Computed values

With WC, we obtain for SnGeSe<sub>2</sub> in Pmn2<sub>1</sub> a hole mass (harmonic mean over directions) of 0.218 m_e.
Calculations on Pd<sub>3</sub>TeSe<sub>5</sub> in P3m1 with optB88-vdW (remark: doubtful: it includes the strain energy of another functional's geometry) yield a formation energy of -0.2 eV/atom.
With PET-OMAD-S (machine-learned potential), we obtain for MgIr2O4 in Fd-3m (+1% biaxial strain in the (001) plane) a lowest optical phonon at the zone centre (negative if imaginary) of 121.8 cm⁻¹.
Calculations on Ti<sub>2</sub>MgS<sub>2</sub>Se<sub>2</sub> in C2/m with r2SCAN+rVV10 yield a density of states at the Fermi level of 0.612 states/eV per atom.